[r²SCAN+rVV10] Si(NH3)2F4 (P21/c): mean Bader basin volume (Si) = 2.5 Å³, mean Bader basin volume (N) = 14.8 Å³, mean Bader basin volume (H) = 2.9 Å³, mean Bader basin volume (F) = 15.0 Å³
[r²SCAN+U] Li6CuB4O10 (P-1): Curie Weiss temperature = -1.6 K
[DFT-HSE06] Sr3Fe2N4 (Pnna): calculated least direct gap = 2.31 eV
[DFT-r2SCAN] Au8Zn2Sn (C2/m): field gradient Vzz (Zn) = 3.03 ×10²¹ V/m², field gradient's asymmetry (Zn) = 0.28, quadrupole coupling size (Zn) = 8.93 MHz, highest NQR line (Zn) = 2.64 MHz, field gradient Vzz (Sn) = -12.0 ×10²¹ V/m², field gradient's asymmetry (Sn) = 0.61